First-principles data

formula; functional; remark; Eth (thermochemical, 0 K) [eV]
gas-phase dissociative electron attachment e⁻ + InMe2Cl → InMe2 + Cl⁻; r2SCAN-D4//ωB97X-D3(BJ); not checked against measurements; 0.72
the gas-phase ion-pair formation e⁻ + Ti(NMe2) → Ti⁺ + NMe2⁻ + e⁻; r2SCAN-D4//ωB97X-D3(BJ); "not checked against measurements; a ground state's spin is unsure"; 9.19
gas-phase dissociative ionization e⁻ + GaMe(SiMe3) → GaMe + SiMe3⁺ + 2 e⁻; PBE0-D3(BJ)//ωB97X-D3(BJ); not checked against measurements; 7.52
the gas-phase dissociative ionization e⁻ + SeO2Cl → SeOCl + O⁺ + 2 e⁻; B2GP-PLYP-D3(BJ)//ωB97X-D3(BJ); not checked against measurements; 16.01